DFT results

InGaZnO4 (amorphous), Ga atom (bonded to 4 O; 3.30 Å from the defect) at an O vacancy (charge 0; the missing O was bonded to 3 In and 1 Ga; nearest metals In at 1.8 Å, In at 2.0 Å, In at 2.2 Å, Ga at 2.4 Å and Ga at 3.3 Å) by HSE06 on r2SCAN geometries (remark: such values missed their lab check; a learned potential made the glass) => quadrupole coupling C_Q of ⁷¹Ga 21.1 MHz